[transition-state theory on r2SCAN+rVV10] Ir monomer at a B step, the kind with triangular microfacets, on Ir(111) (remark: this method missed its lab check on barriers): rate per path of hopping along the step's foot (25 °C) = 4.7e-06 s⁻¹, rate per path of hopping along the step's foot (100 °C) = 0.015 s⁻¹, rate per path of hopping along the step's foot (250 °C) = 140 s⁻¹, rate per path of hopping along the step's foot (400 °C) = 23000 s⁻¹
[transition-state theory on r2SCAN+rVV10 with PBEsol's prefactor] single Rh adatom at an A-type step on Rh(111) with In in every other edge site (remark: this method missed its lab check on barriers; the slab's magnetism may be an artefact; the added element's arrangement is assumed): rate per path of hopping along the step's foot (25 °C) = 7.3 s⁻¹, rate per path of hopping along the step's foot (100 °C) = 1700 s⁻¹, rate per path of hopping along the step's foot (250 °C) = 820000 s⁻¹, rate per path of hopping along the step's foot (400 °C) = 2.5e+07 s⁻¹
[transition-state theory on RPBE with r2SCAN+rVV10's prefactor] single Cu adatom at a close-packed step on Cu(100) with Al in every other edge site (remark: the same calculation in r2SCAN+rVV10 missed its lab check on barriers; the added element's arrangement is assumed): rate per path of hopping along the step's foot (25 °C) = 3.4e+08 s⁻¹, rate per path of hopping along the step's foot (100 °C) = 2.2e+09 s⁻¹, rate per path of hopping along the step's foot (250 °C) = 1.9e+10 s⁻¹, rate per path of hopping along the step's foot (400 °C) = 6.1e+10 s⁻¹